{"formula": "CH2CHCHC adsorbed on the Al-terminated Ni2Al3(10-11) surface", "xc": "rev-vdW-DF2", "Bader net charge Q_ads [e]": -2.95, "work function shift on adsorption at 1 adsorbate per 1.21 nm² [eV]": 0.12, "highest harmonic vibrational frequency of the adsorbate [cm⁻¹]": 3027}